Computed values

WC gives Li3Cd3Ag6Sn4 intermetallic in Cm, monoclinic (remark: doubtful: it includes the strain energy of another functional's geometry) an energy of mixing ΔE_mix (reference states: Li3Ag3Sn2 and Cd3Ag3Sn2, both in space group Pmm2) of -31.10 meV per atom.